Simulation summary

At the DFT-r2SCAN level, Zr2MoW3O16 (P1) shows a lowest photon energy hν with α ≥ 10 μm⁻¹ of 3.955 eV, a reflectance at 589 nm of 16.23 %, an index of refraction at 589 nm of 2.349, an imaginary refractive index (589 nm) of 0.000, an index of refraction at 193 nm of 2.104 and an imaginary refractive index (193 nm) of 1.245.
At the mBEEF level, AgGaSTe (I212121) shows a calculated largest gap near EF of 1.015 eV and a calculated ε(lowest unoccupied) − ε(highest occupied) of 1.015 eV.
At the PBEsol+DMFT level, a neutral gallium monovacancy in tetragonal FeCoGa2 (P4/mmm) (32-atom supercell) shows a maximum long-time d-shell magnetic moment in the paramagnetic phase of 1.748 μ_B and a largest instantaneous d-shell magnetic moment of 2.292 μ_B.
At the DFT-r2SCAN level, neutral magnesium on the gold site (next to 6 Au, 1 Ga and 7 Mg) in monoclinic Mg5Au6Ga (C2/m) (vs. pure elements, 24 atoms/cell) shows an E_form of 0.57 eV.
According to mBEEF, neutral magnesium on the selenium site (next to 1 Mg and 3 Sc) in rhombohedral MgYSc4Se8 (R3m) (vs. pure elements, 28 atoms/cell) (remark: doubtful: it includes the strain energy of another functional's geometry) has an E_form of 5.15 eV.
According to WC, the (110) surface of FeNi2 (I4/mmm) (8.7 Å film) has a work function of 4.53 eV.
According to PET-MAD-S 1.6+D3(BJ) (machine-learned potential), a neutral native hafnium interstitial in monoclinic ordered Hf0.5Zr0.5SnS4 (C2/m) (vs. pure elements, 24 atoms/cell) (remark: doubtful: a label or description may not fit the structure that was computed) has an E_form of -3.66 eV.
At the HISS level, a (10-10) surface slab of Cs2CaCdI6 (thickness ~7 Å, Cl replacing the outermost I atoms) shows a calculated Eg^dir of 4.391 eV.
At the DFT-HSE06 level, a (100)-oriented surface of tetragonal Sc4TiN4 (I4/m) (7.0-Å-thick slab) shows a work function of 2.19 eV.
At the DFT (LDA) level, a neutral native manganese interstitial in stannite-type CuMn2InSe4 (I-42m) (32-atom supercell) shows a total spin magnetic moment of the cell of 5 μ_B and a largest atomic spin magnetic moment of 4.522 μ_B.
At the PET-OMat-S (machine-learned potential) level, RhNiAl2 (Fm-3m) (remark: without LO-TO splitting) shows an ω_max(Γ) of 323 cm⁻¹.
According to DFT-PBEsol, Cd4HgS4Se (R3m) has an electron effective mass m* of 0.06 m₀.